Crystal	Space group	Method	Electron–phonon coupling constant λ	Partial λ of the lowest three phonon branches relative to λ_tot [%]	SC transition temperature (Tc) [K]	T_c^aniso [K]	Phonon-enhanced Sommerfeld coefficient [mJ/(K² mol of formula units)]	Total density of states at E_F (spin up + spin down) [per eV per atom]
HfGa2	I4_1/amd, no. 141	DFT (r2SCAN)	0.35	16	0.00	0.00	2.8	0.30
Pd5Au2In	I4/mmm, no. 139	DFT (r2SCAN)	0.16	32	0.00	0.00	9.5	0.43